SnInMg2Sr [I4mm]; AM05 (remark: doubtful: it includes the strain energy of another functional's geometry); heat of formation: -0.4 eV atom⁻¹
ilmenite NiTiO3 [R-3], Ir substituting for Ti, 1 in 8; LDA+U (remark: not the ground state); net spin magnetic moment per cell: 15 Bohr magnetons; largest local magnetic moment (spin contribution): 1.659 Bohr magnetons
NiIr9Ru2 [P4/mmm], neutral V_Ni defect, 48-atom simulation cell, with respect to the elemental phases; GGA-PBEsol; E_f: 2.0 eV
RbKBrI [P4/mmm], (110) surface, 13.8 Å film; LDA (remark: doubtful: it includes the strain energy of another functional's geometry); surface energy γ: 0.2 J m-2
CdZn3S3Te [P3m1], Cu substituting for Cd (next to 1 S and 3 Te), 1 in 6; GGA-PBEsol; energy of substitution: -0.4 eV
half-Heusler NiZrGe; HSE06; calculated energy band gap: 0.8 eV
RuCo2Ni2RhAl6 [Pmm2]; HISS; calculated energy band gap: 0.0 eV
Al4Ga3AgSr2 [P-4m2]; r²SCAN (remark: doubtful); average DOS within approximately ±0.4 eV of the Fermi level: 0.239 states/eV per atom
ordered Ag2Te1.5Se0.5S [Cm]; GGA-PBEsol; volume: 25 Å³ per atom
Pd3Mo (11-20) [R-3m], thickness t = 11.0 Å; r2SCAN+rVV10+SOC; average DOS within approximately ±0.2 eV of the Fermi level: 0.923 states/eV per atom
ordered LaIr2In0.5Ga1.5 [P-4m2], Tl_In defect, on 1 of 4 sublattice sites; r2SCAN+SOC (remark: doubtful: it includes the strain energy of another functional's geometry); energy of substitution: 1.0 eV
Pd14CrTe [P4/mmm]; rMS-RPBEl; average DOS within approximately ±0.4 eV of the Fermi level: 1.228 states/eV per atom; spin polarisation near the Fermi level: 17.46 %; largest local magnetic moment (spin contribution): 3.319 Bohr magnetons
Co2NiAl3 [P3m1], (11-20) surface, 5.4 Å film; HSE06; calculated energy band gap: 0.0 eV
SnAg2Zr [Fm-3m]; mBEEF; calculated energy band gap: 0.0 eV
Pd2Ge [I4/mmm], Bi_Ge defect, on 1 of 8 sublattice sites; HISS; average DOS within approximately ±0.4 eV of the Fermi level: 0.261 states/eV per atom
ordered Mg0.4Zn0.6S0.8Se0.2 [Cm]; GGA-PBEsol; heat of formation: -1.0 eV atom⁻¹
Co2TiP2 (11-20) [P-3m1], thickness t = 7.2 Å; GGA-PBEsol; surface energy γ: 2.2 J m-2
InB4Sb5 [Cm], neutral Li_i defect, 30-atom supercell; r2SCAN+SOC; average DOS within approximately ±0.4 eV of the Fermi level: 0.185 states/eV per atom
Sr2Ca [I4/mmm], (110) surface, 5.8 Å film; HSE06; average DOS within approximately ±0.2 eV of the Fermi level: 1.003 states/eV per atom
SnCu3Pt4 (100) [I4/mmm], thickness t = 6.0 Å; GGA-PBEsol; surface energy γ: 1.9 J m-2
Ag6Al5 [Cm], Pb substituting for Al (next to 4 Ag and 8 Al), 1 in 15; r2SCAN+SOC (remark: doubtful: it includes the strain energy of another functional's geometry); energy of substitution: 1.3 eV
strontium boride (110) [Pm-3m], thickness t = 14.8 Å; GGA-PBEsol; workfunction: 4.9 eV [measured: SrB6 (Pm-3m): work function 2.67 eV (thermionic emitter)]
InIr2Ti [I4/mmm], neutral N_i defect, 32-atom simulation cell, with respect to the elemental phases; SevenNet-l3i5 (machine-learned potential); E_f: 0.8 eV
CdMg3KP3 [Pmm2]; LDA; volume: 22 Å³ per atom
ZrSc3, slab cut parallel to the (0001) plane, thickness ≈ 8 Å, Hf substituted for the outermost Sc; HSE06; calculated energy band gap: 0.0 eV
SnGa5Ba5 [P-6m2], As_Sn defect, on 1 of 4 sublattice sites; GGA-PBEsol; average DOS within approximately ±0.4 eV of the Fermi level: 0.385 states/eV per atom
SnRhZrLi (110) [F-43m], thickness t = 9.0 Å; r²SCAN; E_vac − E_CBM: 3.1 eV
Co3PtNi2 [C2/m]; GGA-PBEsol; lowest optical phonon frequency at Γ (imaginary shown as negative): 114.9 cm⁻¹
Rh2MgCaGe2 [C2/m], neutral V_Mg defect, 24-atom supercell; GGA-PBEsol; average DOS within approximately ±0.4 eV of the Fermi level: 0.469 states/eV per atom
Zr3Co2Ge4 [C2/m]; r2SCAN+rVV10; average DOS within approximately ±0.4 eV of the Fermi level: 0.580 states/eV per atom
Bi2SO6 (001) [C2/c], thickness t = 11.7 Å; HSE06; E_vac − E_CBM: 2.2 eV
Ga2InRhSc4 (11-20) [R-3m], thickness t = 7.1 Å; optPBE-vdW (remark: doubtful: it includes the strain energy of another functional's geometry); surface energy γ: 1.1 J m-2